DFT results

r2SCAN run on amorphous 1:1:4 indium-gallium-zinc oxide, O atom (of those within 4 Å) whose 1s level changes most at an O vacancy (charge +2) (remark: such values missed their lab check; a learned potential made the glass; some sites include a lasting rearrangement of the glass) finished: mean magnitude of the ¹⁷O quadrupolar coupling constant C_Q over 16 sites = 3.26 MHz, ¹⁷O C_Q magnitude (min of 16 sites) = 0.97 MHz, highest absolute value of C_Q(¹⁷O) across 16 sites = 5.76 MHz, ¹⁷O NQCC (C_Q) magnitude scatter (1σ, N = 16 sites) = 1.67 MHz, size of the quadrupole coupling C_Q of ¹⁷O (mean over the 4 sites where it's bonded to 1 In, 1 Ga and 1 Zn) = 5.05 MHz, size of the quadrupole coupling C_Q of ¹⁷O (mean over the 3 sites where it's bonded to 4 Zn) = 1.26 MHz